| formula | case | theory | remark | s contribution to the local spin moment in the PAW sphere [electrons] |
|---|---|---|---|---|
| InGaZnO₄ quenched into the amorphous state at 3 K ps⁻¹ | H atom (neighbours Zn at 1.66 Å (which has 4 O); nearest O at 2.10 and 2.19 Å) at interstitial H (charge 0; as H on metal; nearest metals Zn at 1.7 Å, Ga at 2.2 Å, Ga at 2.7 Å, In at 2.9 Å and Zn at 3.2 Å) | r2SCAN | a learned potential made the glass; this form is never the stable one in HSE06 | 0.207 |